formula  space group  case  method  strain energy per atom [meV per atom]  ⟨σ∥⟩ (tension positive) [GPa]
GaAlAs2  P3m1  +1.2% biaxial strain in the (0001) plane  CHGNet 0.3.0 (machine-learned potential)  1.369  0.634